| Crystal | Symmetry | Case | Method | Remark | Calculated electronic band gap [eV] |
|---|---|---|---|---|---|
| W2Ga2Al7 | C2/m | (010) facet, slab thickness = 12.2 Å | rMS-RPBEl | - | 0.00 |
| SbS2 | C2/m | 2D slab, 1L | HSE06+D3 | - | 2.09 |
| PdPtSi4 | Fdd2 | - | rev-vdW-DF2 | - | 0.00 |
| BaZnTiSe4 | - | film, in (100) orientation,, thickness ≈ 12 Å, indices referred to the ordered cell, S substituted for the outermost Se | HSE06 | - | 2.74 |
| V9Ir | C2/m | (110) surface, 7.9 Å film | PBEsol | - | 0.00 |
| CoAlGe | P4/nmm | (100) surface, 7.8 Å film | SOGGA | - | 0.00 |
| Ti4Co5Ag | P4/mmm | (110) facet, slab thickness = 4.2 Å | BEEF-vdW | - | 0.00 |
| Ca2HgSn | Fm-3m | (110) surface, 16.0 Å film | rev-vdW-DF2 | - | 0.00 |
| BeNa2SiSe4 | I-4 | - | DD-RSH-CAM | - | 4.13 |
| CaAg3Ga3 | P21/m | (001) facet, slab thickness = 8.9 Å | HSE06 | - | 0.00 |
| CsKPdH4 | I-4m2 | (100) facet, slab thickness = 12.1 Å | HISS+SOC | - | 4.18 |
| Fe4CoPt3 | I4/mmm | (100) surface, 3.8 Å film | HSE06 | - | 0.00 |
| Ca3Zn4 | Immm | (010) facet, slab thickness = 8.8 Å | r2SCAN | - | 0.00 |
| TiNb2Mo6 | P-1 | - | LDA | - | 0.00 |
| TiNb2WCo2 | I4mm | - | HSEsol | - | 0.00 |
| Al5PAsSb3 | R3m | (11-20) surface, 4.2 Å film | HSE12 | - | 2.58 |
| FePd5 | - | (010) film, about 11 Å thick, with Cu for the outermost Pd | r2SCAN | - | 0.00 |
| CsRu2As2 | I4/mmm | (101) facet, slab thickness = 11.6 Å | MGGAC | - | 0.00 |
| ordered Nb2Se0.25S0.75 | I4mm | - | rVV10 | - | 0.00 |
| CsRbOsO4 | I-4 | (100) facet, slab thickness = 6.6 Å | HSE06 | - | 2.56 |
| Ba8As4SeS | F-43m | - | HLE17 | - | 1.92 |
| Hf4PdPtNi2Si4 | Pm | - | HSE06 | - | 0.86 |
| YRhZn | - | film, in (10-10) orientation,, thickness ≈ 12 Å, indices referred to the ordered cell | HSE06 | - | 0.00 |
| La3ZnAl3Si2 | P-62m | (10-10) facet, slab thickness = 18.7 Å | PBEsol | - | 0.00 |
| PdNi2Al3 | P4/mmm | (101) facet, slab thickness = 8.3 Å | HSE06 | - | 0.00 |
| TaCrGaC | P-3m1 | (11-20) facet, slab thickness = 7.5 Å | HSE06 | - | 0.00 |
| Cs2CdGeTe4 | I-42m | (100) facet, slab thickness = 13.5 Å | HISS+SOC | - | 1.86 |
| SrNiF4 | - | film, in (010) orientation,, thickness ≈ 7 Å, indices referred to the ordered cell, Cl substituted for the outermost F | HSE12s | - | 6.32 |
| PtPd3Ag2 | - | film, in (001) orientation,, thickness ≈ 8 Å, indices referred to the ordered cell, Cu substituted for the outermost Ag | PBEsol | - | 0.00 |
| VIrAl2 | Fm-3m | - | PBEsol+SOC | - | 0.00 |
| TiV3S8 | Immm | - | HSE06 | - | 0.00 |
| CsSnFBr2 | P21/m | (010) facet, slab thickness = 8.7 Å | HSE06 | doubtful: the cells may differ in a second way, such as a distortion that only some of them made, so their differences needn't come from the stated change | 4.03 |